Simulation summary

Task: estimate the DFT-HSE06 result for 24R-silicon carbide.
Answer: calculated minimum direct band gap 3.81 eV
As measured, SiC (3C, F-43m) has a smallest direct gap of 6.0 eV (298 K).